crystal  symmetry  system  method  computed bandgap [eV]  experiment
orthorhombic molybdenum(VI) oxide  -  on the r2SCAN+rVV10 structure  G₀W₀@r2SCAN, plus r2SCAN's shift by spin-orbit coupling  3.64  band gap 2.9 eV (crystalline)
pyrite-type SiP2  Pa-3  -  revTPSS  0.00  SiP2 (phase not stated): band gap 2.0 eV